{"formula": "Ti4AuZnC2(11-20) slab", "sg": "P-6m2, no. 187", "case": "4.5 Å thick film", "xc": "HISS", "theoretical band-gap energy [eV]": 0.00}
{"formula": "Ba6Pd2Zn", "case": "film with its surfaces parallel to the (11-20) planes, thickness ≈ 8 Å, indices referred to the ordered cell, Ca substituted for the outermost Ba", "xc": "PBEsol", "theoretical band-gap energy [eV]": 0.00}
{"formula": "Nb2MoGe6", "sg": "C222", "case": "(001) surface, 20.1 Å film", "xc": "HSE06", "theoretical band-gap energy [eV]": 0.00}
{"formula": "ScRu2Bi", "case": "film with its surfaces parallel to the (110) planes, about 9 Å thick, with osmium in place of the outermost ruthenium", "xc": "HSE06", "theoretical band-gap energy [eV]": 0.00}
{"formula": "Pb3SnSe4(010) slab", "sg": "C2/m, no. 12", "case": "10.7 Å thick film", "xc": "PBEsol", "theoretical band-gap energy [eV]": 0.00}
{"formula": "Hf3V3Nb2Co4", "sg": "I4/mmm", "xc": "HSE06", "theoretical band-gap energy [eV]": 0.00}
{"formula": "Heusler HfPd2Sn(110) slab", "case": "11.5 Å thick film", "xc": "HSE06", "theoretical band-gap energy [eV]": 0.00}
{"formula": "BaCo2Ge2(100) slab", "sg": "I4/mmm, no. 139", "case": "4.0 Å thick film", "xc": "HSE06", "theoretical band-gap energy [eV]": 0.00}
{"formula": "NiSiSe", "sg": "Pca21, no. 29", "xc": "HSE06", "remark": "doubtful", "theoretical band-gap energy [eV]": 0.38}
{"formula": "CaPtP(001) slab", "sg": "P213, no. 198", "case": "9.3 Å thick film", "xc": "TASK", "theoretical band-gap energy [eV]": 0.00}
{"formula": "CaCu9Cd2(100) slab", "sg": "P4/mbm, no. 127", "case": "8.3 Å thick film", "xc": "HSE06", "theoretical band-gap energy [eV]": 0.00}
{"formula": "Zr2HfPdSi4", "sg": "Pm, no. 6", "xc": "r2SCAN", "theoretical band-gap energy [eV]": 0.00}
{"formula": "Cs2SrZn2Se4", "sg": "C2/m, no. 12", "xc": "MS0", "theoretical band-gap energy [eV]": 2.39}
{"formula": "BaO6Cl2", "sg": "Fdd2, no. 43", "xc": "r2SCAN+rVV10", "theoretical band-gap energy [eV]": 6.03}
{"formula": "CaPdAuAg(100) slab", "sg": "I-4m2, no. 119", "case": "6.3 Å thick film", "xc": "HISS", "theoretical band-gap energy [eV]": 0.00}
{"formula": "MnPd2O6", "sg": "P-31m, no. 162", "xc": "B3PW91", "theoretical band-gap energy [eV]": 2.70}